Simulation summary

| crystal | symmetry | functional | computed energy gap [eV] |
|---|---|---|---|
| triclinic Br2Cl4HfSe4 | P-1, #2 | HSE06 hybrid DFT | 1.94 |
| rhombohedral CrGeOS | R3m, #160 | HSE06 hybrid DFT | 0.00 |
| Ir2Ga | C2/m | r2SCAN meta-GGA | 0.00 |
| orthorhombic AgCs2NbS4 | Fddd, #70 | HSE06 hybrid DFT | 3.17 |
| Sr3PdAs4 | Immm | HSE06 hybrid DFT | 0.00 |
| tetragonal GaO6RuSb | P4_2nm, #102 | HSE06 hybrid DFT | 2.33 |
| hexagonal GdPdSb | P6_3mc, #186 | HSE06 hybrid DFT | 0.00 |
| tetragonal Mg30NiO32V | P4/mmm, #123 | HSE06 hybrid DFT | 2.93 |
| tetragonal AlNi4PPd | P4/mmm, #123 | HSE06 hybrid DFT | 0.00 |
| rhombohedral Cs2O12OsU3 | R-3m, #166 | HSE06 hybrid DFT | 1.73 |
| rhombohedral AtBi6O12 | R-3, #148 | HSE06 hybrid DFT | 0.90 |
| tetragonal Cm2Ti2O5S2 | I4/mmm, #139 | HSE06 hybrid DFT | 1.89 |
| hexagonal Pt3SrZn2 | P6/mmm, #191 | r2SCAN meta-GGA | 0.00 |
| tetragonal Li3NaO4Si | I4_1/a, #88 | HSE06 hybrid DFT | 6.47 |
| C6H20N2O8P2 | P21/c | HSE06 hybrid DFT | 7.85 |
| monoclinic BeHgTe2 | Cm, #8 | HSE06 hybrid DFT | 1.56 |
| monoclinic Mg5Ni2Sc4 | P2/m, #10 | r2SCAN meta-GGA | 0.00 |
| tetragonal CaF4V | I4_1md, #109 | r2SCAN+U | 2.39 |
| MgCN2 | I-42d | r2SCAN meta-GGA | 4.61 |
| monoclinic ordered Sr0.5Ca1.5UN3 | C2/m, #12 | r2SCAN meta-GGA | 0.74 |
| rhombohedral AgAtCd2O6 | R3, #146 | HSE06 hybrid DFT | 0.00 |
| rhombohedral La2PSe | R-3m, #166 | r2SCAN+rVV10 | 0.00 |
| Li2MnP4O12 | Pnma | HSE06 hybrid DFT | 5.74 |
| monoclinic La2O11Ti4 | C2/c, #15 | GW (G0W0@r2SCAN) | 5.23 |
| monoclinic HInO5S | C2/c, #15 | HSE06 hybrid DFT | 5.38 |
| tetragonal CuFeZn6 | P4/mmm, #123 | r2SCAN meta-GGA | 0.00 |
| triclinic AgF6Zr | P-1, #2 | HSE06 hybrid DFT | 2.95 |
| CoBr2·4H2O | P21/c | HSE06 hybrid DFT | 4.63 |
| monoclinic Br2LaS2 | C2/m, #12 | r2SCAN+rVV10 | 1.69 |
| monoclinic Ba4Np3O12Y | C2/m, #12 | r2SCAN+U | 1.29 |
| monoclinic K2S2SeSi | C2/m, #12 | HSE06 hybrid DFT | 3.53 |
| triclinic H2InNpO6 | P-1, #2 | HSE06 hybrid DFT | 3.13 |